First-principles data

| Formula | Theory | Distance to the next valence band of its spin [eV] |
|---|---|---|
| cubic perovskite potassium nickel trifluoride | r2SCAN+U | 0.00 |